formula	symmetry	case	method	remark	result
KSrSb (potassium strontium antimonide)	P63/mmc	(10-10) face, 20.0 Å film	SCAN+rVV10	doubtful	WF 3.66 eV
GdTi2Ir2 intermetallic	Fmmm	-	r2SCAN	-	total magnetic moment per atom 1.61 Bohr magnetons per atom
Ag7Cu3 intermetallic	P4/mmm	(110) face, 8.1 Å film	HSE06	-	DOS near E_F (about ±0.2 eV) 0.257 states/eV per atom
SrMoNiP2 (strontium molybdenum nickel phosphide)	I-4m2	neutral nickel self-interstitial, 25-atom cell	PBEsol	-	DOS near E_F (about ±0.4 eV) 0.537 states/eV per atom
CaMgS2 (calcium magnesium sulfide)	Cmcm	(001) face, 16.4 Å film	HISS	-	electron affinity 1.45 eV
ScHfCu intermetallic	I4mm	-	PET-MAD-S 1.6 (machine-learned potential)	without LO-TO splitting	maximum zone-center phonon frequency (no LO-TO splitting) 202 cm-1
SiSe2	P21/c	iridium on the silicon site (site 2 of 2), 1 in 8	PBEsol	doubtful	total magnetic moment per cell 0.108 μB; maximum local spin moment 0.051 μB
HfZrTaSi6 (hafnium zirconium tantalum silicide)	P2	lead on the tantalum site, 1 in 4	HSE06	-	DOS near E_F (about ±0.4 eV) 0.254 states/eV per atom
ordered HfSSe0.75Te0.25	P3m1	arsenic on the sulfur site (site 1 of 4), 1 in 12	LDA	-	DOS near E_F (about ±0.4 eV) 0.190 states/eV per atom
Pd12Au3Sb (palladium gold antimonide)	P4/mmm	neutral gold antisite on the palladium site (site 5 of 5), 32-atom cell	GAM	-	DOS near E_F (about ±0.4 eV) 0.997 states/eV per atom
Sc4AsTe3Se	Cm	-	PBEsol	-	E_f -1.30 eV atom⁻¹
TaNbWAl9	Fmm2	Cd substituting for Al (next to 8 Al, 2 Nb, 1 Ta and 1 W), 1 in 27	optB88-vdW	-	DOS near E_F (about ±0.4 eV) 0.279 states/eV per atom
Sc3Rh2Al intermetallic	P4/mmm	-	HSE06	-	calculated band gap 0.00 eV
calcite-type NiCO3	-	neutral oxygen self-interstitial, 40-atom cell	PBEsol	not the ground state	total magnetic moment per cell 16 μB; maximum local spin moment 1.592 μB
BaN3Cl	P21/m	(010) face, 4.4 Å film	PBEsol+D3	-	ionization potential 6.48 eV
CdHg2Te3 (cadmium mercury telluride)	Cc	(010) face, 6.9 Å film	PBEsol	-	surface energy per unit area 0.24 J/m^2